compound	method	remark	result
amorphous Al51Si20Y15La14 oxide	r2SCAN+rVV10	a learned potential made the glass	average Born dynamical charge of aluminum 2.75 e; average Born dynamical charge of lanthanum 3.94 e; average Born dynamical charge of oxygen -1.95 e; average Born dynamical charge of silicon 3.14 e; average Born dynamical charge of yttrium 3.63 e
glassy Sn<sub>0.71</sub>Mg<sub>0.22</sub>Ga<sub>0.07</sub>O<sub>1.745</sub>	r2SCAN+rVV10	a learned potential made the glass	average Born dynamical charge of gallium 2.97 e; average Born dynamical charge of magnesium 2.17 e; average Born dynamical charge of oxygen -2.04 e; average Born dynamical charge of tin 4.05 e
glassy Ge<sub>0.12</sub>Sb<sub>0.19</sub>Te<sub>0.38</sub>Se<sub>0.31</sub>	r2SCAN+rVV10	a learned potential made the glass	average Born dynamical charge of germanium 2.45 e; average Born dynamical charge of antimony 3.25 e; average Born dynamical charge of selenium -1.89 e; average Born dynamical charge of tellurium -0.86 e
amorphous Ti92Hf8 oxide	r2SCAN+rVV10	a learned potential made the glass	average Born dynamical charge of hafnium 5.60 e; average Born dynamical charge of oxygen -2.64 e; average Born dynamical charge of titanium 5.25 e
amorphous Zr61Ti39 oxide	r2SCAN+rVV10	a learned potential made the glass	average Born dynamical charge of oxygen -2.61 e; average Born dynamical charge of titanium 5.06 e; average Born dynamical charge of zirconium 5.39 e
glassy Ta<sub>0.72</sub>Si<sub>0.28</sub>O<sub>2.36</sub>	r2SCAN+rVV10	a learned potential made the glass	average Born dynamical charge of oxygen -2.25 e; average Born dynamical charge of silicon 3.92 e; average Born dynamical charge of tantalum 5.82 e
glassy Nb<sub>0.36</sub>Ti<sub>0.36</sub>Ta<sub>0.28</sub>O<sub>2.32</sub>	r2SCAN+rVV10	a learned potential made the glass	average Born dynamical charge of niobium 6.29 e; average Born dynamical charge of oxygen -2.56 e; average Born dynamical charge of tantalum 6.31 e; average Born dynamical charge of titanium 5.27 e
glassy In<sub>0.76</sub>Si<sub>0.13</sub>Sn<sub>0.06</sub>W<sub>0.05</sub>O<sub>1.67</sub>	r2SCAN+rVV10	a learned potential made the glass	average Born dynamical charge of indium 3.28 e; average Born dynamical charge of oxygen -2.08 e; average Born dynamical charge of silicon 3.33 e; average Born dynamical charge of tin 3.88 e; average Born dynamical charge of tungsten 6.09 e
glassy Ge<sub>0.14</sub>Sb<sub>0.2</sub>Te<sub>0.16</sub>Se<sub>0.5</sub>	r2SCAN+rVV10	a learned potential made the glass	average Born dynamical charge of germanium 2.49 e; average Born dynamical charge of antimony 2.87 e; average Born dynamical charge of selenium -1.67 e; average Born dynamical charge of tellurium -0.54 e
glassy SiBO<sub>x</sub>N<sub>y</sub> (Si:B = 76:24, O:N = 50:50)	r2SCAN+rVV10	a learned potential made the glass	average Born dynamical charge of boron 2.10 e; average Born dynamical charge of nitrogen -2.15 e; average Born dynamical charge of oxygen -1.83 e; average Born dynamical charge of silicon 3.28 e
glassy Ge<sub>0.22</sub>Sb<sub>0.1</sub>Te<sub>0.29</sub>Se<sub>0.39</sub>	r2SCAN+rVV10	a learned potential made the glass	average Born dynamical charge of germanium 2.41 e; average Born dynamical charge of antimony 2.87 e; average Born dynamical charge of selenium -1.55 e; average Born dynamical charge of tellurium -0.70 e
glassy La<sub>0.65</sub>Al<sub>0.35</sub>O<sub>1.5</sub>	r2SCAN+rVV10	a learned potential made the glass	average Born dynamical charge of aluminum 2.64 e; average Born dynamical charge of lanthanum 3.99 e; average Born dynamical charge of oxygen -2.34 e
glassy SiCaBO<sub>x</sub>N<sub>y</sub> (Si:Ca:B = 59:26:15, O:N = 61:39)	r2SCAN+rVV10	a learned potential made the glass	average Born dynamical charge of boron 1.92 e; average Born dynamical charge of calcium 2.40 e; average Born dynamical charge of nitrogen -2.16 e; average Born dynamical charge of oxygen -1.87 e; average Born dynamical charge of silicon 3.14 e
amorphous Ta72Zr23Nb5 oxide	r2SCAN+rVV10	a learned potential made the glass	average Born dynamical charge of niobium 5.39 e; average Born dynamical charge of oxygen -2.48 e; average Born dynamical charge of tantalum 6.08 e; average Born dynamical charge of zirconium 5.51 e
glassy Si<sub>0.69</sub>Zr<sub>0.24</sub>B<sub>0.07</sub>O<sub>1.965</sub>	r2SCAN+rVV10	a learned potential made the glass; the cells have voids	average Born dynamical charge of boron 2.37 e; average Born dynamical charge of oxygen -1.79 e; average Born dynamical charge of silicon 3.34 e; average Born dynamical charge of zirconium 4.32 e
amorphous In60Sn30Zn10 oxide	r2SCAN+rVV10	a learned potential made the glass	average Born dynamical charge of indium 3.30 e; average Born dynamical charge of oxygen -2.12 e; average Born dynamical charge of tin 4.02 e; average Born dynamical charge of zinc 2.20 e